Simulation summary

We ran PET-MAD-S 1.6 (machine-learned potential) on InGa₅PBi₅ (space group P3m1, trigonal) and found that its V/N is 31.0 Å3/atom.